Simulation summary

r²SCAN run on amorphous indium zinc oxide with an atomic In:Zn ratio of 5:1, Zn atom (bonded to 4 O; 3.81 Å from the defect) at an O vacancy (charge +2; the missing O was bonded to 4 In; nearest metals In at 2.4 Å, In at 2.4 Å, In at 2.5 Å, In at 2.6 Å and Zn at 3.7 Å) (remark: not checked against measurements; a learned potential made the glass; without the cell's charged background, about 0.2 eV higher per unit of positive charge; with the core hole its sign may differ) finished: Zn 1s BE shift (initial state only) vs. mean Zn BE of the defect-free film = -0.02 eV, defect-induced initial-state shift in the Zn 1s binding energy of the same atom = 0.07 eV
r²SCAN run on amorphous gallium zinc oxide with an atomic Ga:Zn ratio of 1:5, Zn atom (with a share of the trapped electrons; neighbours O at 2.02, 2.03 and 2.24 Å; nearest metal Zn at 2.45 Å; 3.75 Å from the defect) at interstitial H (charge -1; as a hydroxyl; nearest metals Ga at 2.4 Å, Zn at 2.6 Å, Zn at 2.7 Å, Zn at 2.8 Å and Zn at 2.8 Å) (remark: not checked against measurements; a learned potential made the glass; metals trap two of the electrons, and in HSE06 such forms are almost never as stable as charge +1; includes a lasting rearrangement of the glass; without the cell's charged background, about 0.2 eV higher per unit of positive charge; with the core hole its sign may differ) finished: Zn 1s BE shift (initial state only) vs. mean Zn BE of the defect-free film = 0.52 eV, defect-induced initial-state shift in the Zn 1s binding energy of the same atom = 0.39 eV
r²SCAN run on amorphous In-Ga-Zn-O (In:Ga:Zn = 5:1:6), Zn atom (bonded to 4 O; 3.87 Å from the defect) at an O vacancy (charge 0; the missing O was bonded to 1 In and 3 Zn; nearest metals In at 1.8 Å, Zn at 1.9 Å, Zn at 2.1 Å, Zn at 2.7 Å and Zn at 3.7 Å) (remark: not checked against measurements; a learned potential made the glass; with the core hole its sign may differ) finished: Zn 1s BE shift (initial state only) vs. mean Zn BE of the defect-free film = -0.06 eV, defect-induced initial-state shift in the Zn 1s binding energy of the same atom = -0.05 eV
r²SCAN run on amorphous indium zinc oxide with an atomic In:Zn ratio of 2:1, Zn atom (bonded to 4 O; 2.96 Å from the defect) at an O vacancy holding two H (charge +2; as one H on metal and a hydroxyl; the missing O was bonded to 1 In and 2 Zn; nearest metals Zn at 1.7 Å, In at 2.1 Å, Zn at 2.5 Å, In at 3.4 Å and In at 3.5 Å) (remark: not checked against measurements; a learned potential made the glass; without the cell's charged background, about 0.2 eV higher per unit of positive charge; with the core hole its sign may differ) finished: Zn 1s BE shift (initial state only) vs. mean Zn BE of the defect-free film = 0.47 eV, defect-induced initial-state shift in the Zn 1s binding energy of the same atom = -0.07 eV
r²SCAN run on amorphous In-Ga-Zn-O (In:Ga:Zn = 4:1:1), Zn atom (bonded to 3 O; to 4 O without the defect; 2.50 Å from the defect) at an O vacancy holding one H (charge +1; as H on metal; the missing O was bonded to 2 In, 1 Ga and 1 Zn; nearest metals Ga at 1.9 Å, In at 2.3 Å, Zn at 2.5 Å, In at 2.7 Å and In at 3.9 Å) (remark: not checked against measurements; a learned potential made the glass; without the cell's charged background, about 0.2 eV higher per unit of positive charge; with the core hole its sign may differ) finished: Zn 1s BE shift (initial state only) vs. mean Zn BE of the defect-free film = 0.74 eV, defect-induced initial-state shift in the Zn 1s binding energy of the same atom = 0.94 eV
r²SCAN run on amorphous indium zinc oxide with an atomic In:Zn ratio of 1:2, Zn atom (bonded to 4 O; 3.82 Å from the defect) at an O vacancy (charge +2; the missing O was bonded to 2 In and 1 Zn; nearest metals In at 2.1 Å, Zn at 2.2 Å, In at 2.3 Å, Zn at 2.6 Å and Zn at 3.2 Å) (remark: not checked against measurements; a learned potential made the glass; without the cell's charged background, about 0.2 eV higher per unit of positive charge; with the core hole its sign may differ) finished: Zn 1s BE shift (initial state only) vs. mean Zn BE of the defect-free film = 0.12 eV, defect-induced initial-state shift in the Zn 1s binding energy of the same atom = 0.08 eV
r²SCAN run on amorphous In-Ga-Zn-O (In:Ga:Zn = 1:1:2), Zn atom (bonded to 4 O; 3.79 Å from the defect) at an O vacancy (charge +2; the missing O was bonded to 4 Zn; nearest metals Zn at 2.2 Å, Zn at 2.5 Å, Zn at 2.6 Å, Ga at 3.3 Å and Ga at 3.6 Å) (remark: not checked against measurements; a learned potential made the glass; without the cell's charged background, about 0.2 eV higher per unit of positive charge; with the core hole its sign may differ) finished: Zn 1s BE shift (initial state only) vs. mean Zn BE of the defect-free film = -0.18 eV, defect-induced initial-state shift in the Zn 1s binding energy of the same atom = 0.08 eV
r²SCAN run on amorphous In-Ga-Zn oxide (In:Ga:Zn = 1:3:6), Zn atom (bonded to 5 O; 3.71 Å from the defect) at interstitial H (charge -1; as H on metal; nearest metals In at 1.8 Å, Zn at 1.9 Å, Zn at 2.5 Å, Zn at 3.0 Å and Zn at 3.0 Å) (remark: not checked against measurements; a learned potential made the glass; usually not the lowest form at this charge; without the cell's charged background, about 0.2 eV higher per unit of positive charge; with the core hole its sign may differ) finished: Zn 1s BE shift (initial state only) vs. mean Zn BE of the defect-free film = -0.10 eV, defect-induced initial-state shift in the Zn 1s binding energy of the same atom = 0.00 eV
r²SCAN run on amorphous In-Ga-Zn-O (In:Ga:Zn = 1:3:2), Zn atom (bonded to 5 O; 3.05 Å from the defect) at an O vacancy (charge +2; the missing O was bonded to 1 In and 2 Ga; nearest metals In at 2.2 Å, Ga at 2.4 Å, Ga at 2.8 Å, Ga at 2.9 Å and Zn at 3.0 Å) (remark: not checked against measurements; a learned potential made the glass; without the cell's charged background, about 0.2 eV higher per unit of positive charge; with the core hole its sign may differ) finished: Zn 1s BE shift (initial state only) vs. mean Zn BE of the defect-free film = -0.06 eV, defect-induced initial-state shift in the Zn 1s binding energy of the same atom = 0.17 eV
r²SCAN run on amorphous indium zinc oxide with an atomic In:Zn ratio of 1:1, Zn atom (bonded to 4 O; 3.05 Å from the defect) at an O vacancy (charge +2; the missing O was bonded to 1 In and 3 Zn; nearest metals In at 1.9 Å, Zn at 2.2 Å, Zn at 2.6 Å, Zn at 3.0 Å and Zn at 3.3 Å) (remark: not checked against measurements; a learned potential made the glass; includes a lasting rearrangement of the glass; without the cell's charged background, about 0.2 eV higher per unit of positive charge; with the core hole its sign may differ) finished: Zn 1s BE shift (initial state only) vs. mean Zn BE of the defect-free film = 0.49 eV, defect-induced initial-state shift in the Zn 1s binding energy of the same atom = 0.34 eV
r²SCAN run on amorphous gallium zinc oxide with an atomic Ga:Zn ratio of 5:1, Zn atom (bonded to 5 O; to 4 O without the defect; 3.73 Å from the defect) at an O vacancy with one H 2.9 Å away (charge -1; as H on metal; the missing O was bonded to 3 Ga; the metals nearest to the vacant site are Ga at 1.5 Å, Ga at 1.6 Å, Ga at 2.1 Å, Ga at 3.1 Å and Ga at 3.5 Å) (remark: not checked against measurements; a learned potential made the glass; metals trap two of the electrons; without the cell's charged background, about 0.2 eV higher per unit of positive charge; with the core hole its sign may differ) finished: Zn 1s BE shift (initial state only) vs. mean Zn BE of the defect-free film = -0.26 eV, defect-induced initial-state shift in the Zn 1s binding energy of the same atom = -0.16 eV
r²SCAN run on amorphous In-Ga-Zn oxide (In:Ga:Zn = 1:1:4), Zn atom (bonded to 4 O; 3.37 Å from the defect) at interstitial H (charge -1; as H on metal; nearest metals In at 1.8 Å, In at 2.1 Å, Zn at 2.2 Å, Zn at 2.4 Å and Zn at 3.2 Å) (remark: not checked against measurements; a learned potential made the glass; usually not the lowest form at this charge; without the cell's charged background, about 0.2 eV higher per unit of positive charge; with the core hole its sign may differ) finished: Zn 1s BE shift (initial state only) vs. mean Zn BE of the defect-free film = -0.29 eV, defect-induced initial-state shift in the Zn 1s binding energy of the same atom = -0.14 eV
r²SCAN run on amorphous gallium zinc oxide with an atomic Ga:Zn ratio of 1:1, Zn atom (bonded to 4 O; 2.90 Å from the defect) at interstitial H (charge +1; as a hydroxyl; nearest metals Ga at 2.4 Å, Ga at 2.4 Å, Zn at 2.5 Å, Zn at 2.6 Å and Zn at 2.9 Å) (remark: not checked against measurements; a learned potential made the glass; without the cell's charged background, about 0.2 eV higher per unit of positive charge; with the core hole its sign may differ) finished: Zn 1s BE shift (initial state only) vs. mean Zn BE of the defect-free film = 0.27 eV, defect-induced initial-state shift in the Zn 1s binding energy of the same atom = 0.10 eV
r²SCAN run on amorphous indium zinc oxide with an atomic In:Zn ratio of 1:5, Zn atom (bonded to 4 O; 3.87 Å from the defect) (the lower in shift of 2 such) at interstitial H (charge +1; as a hydroxyl; nearest metals Zn at 2.4 Å, Zn at 2.4 Å, Zn at 2.6 Å, Zn at 2.6 Å and In at 2.7 Å) (remark: not checked against measurements; a learned potential made the glass; without the cell's charged background, about 0.2 eV higher per unit of positive charge; with the core hole its sign may differ) finished: Zn 1s BE shift (initial state only) vs. mean Zn BE of the defect-free film = -0.29 eV, defect-induced initial-state shift in the Zn 1s binding energy of the same atom = 0.04 eV
r²SCAN run on amorphous In-Ga-Zn-O (In:Ga:Zn = 2:3:1), Zn atom (bonded to 4 O; 3.00 Å from the defect) at interstitial H (charge -1; as H on metal; nearest metals Ga at 1.6 Å, In at 2.0 Å, Zn at 3.0 Å, Ga at 3.1 Å and In at 3.5 Å) (remark: not checked against measurements; a learned potential made the glass; usually not the lowest form at this charge; includes a lasting rearrangement of the glass; without the cell's charged background, about 0.2 eV higher per unit of positive charge; with the core hole its sign may differ) finished: Zn 1s BE shift (initial state only) vs. mean Zn BE of the defect-free film = -0.21 eV, defect-induced initial-state shift in the Zn 1s binding energy of the same atom = -0.07 eV
r²SCAN run on amorphous In-Ga-Zn-O (In:Ga:Zn = 3:2:1), Zn atom (bonded to 5 O; 3.83 Å from the defect) at an O vacancy holding two H (charge 0; as two H on metals; the missing O was bonded to 2 In, 1 Ga and 1 Zn; nearest metals Zn at 1.7 Å, Ga at 2.0 Å, In at 2.8 Å, In at 2.8 Å and In at 3.2 Å) (remark: not checked against measurements; a learned potential made the glass; includes a lasting rearrangement of the glass; with the core hole its sign may differ) finished: Zn 1s BE shift (initial state only) vs. mean Zn BE of the defect-free film = -0.49 eV, defect-induced initial-state shift in the Zn 1s binding energy of the same atom = -0.15 eV
r²SCAN run on amorphous indium zinc oxide with an atomic In:Zn ratio of 1:3, Zn atom (bonded to 4 O; 2.38 Å from the defect) at an O vacancy (charge +2; the missing O was bonded to 4 Zn; nearest metals Zn at 2.2 Å, Zn at 2.4 Å, Zn at 2.5 Å, Zn at 2.8 Å and Zn at 3.5 Å) (remark: not checked against measurements; a learned potential made the glass; without the cell's charged background, about 0.2 eV higher per unit of positive charge; with the core hole its sign may differ) finished: Zn 1s BE shift (initial state only) vs. mean Zn BE of the defect-free film = 0.27 eV, defect-induced initial-state shift in the Zn 1s binding energy of the same atom = 0.58 eV
r²SCAN run on amorphous gallium zinc oxide with an atomic Ga:Zn ratio of 1:2, Zn atom (bonded to 4 O; to 5 O without the defect; 3.22 Å from the defect) at an O vacancy (charge 0; the missing O was bonded to 1 Ga and 3 Zn; nearest metals Zn at 1.4 Å, Zn at 1.8 Å, Zn at 1.8 Å, Ga at 3.2 Å and Zn at 3.2 Å) (remark: not checked against measurements; a learned potential made the glass; includes a lasting rearrangement of the glass; with the core hole its sign may differ) finished: Zn 1s BE shift (initial state only) vs. mean Zn BE of the defect-free film = 0.24 eV, defect-induced initial-state shift in the Zn 1s binding energy of the same atom = 0.21 eV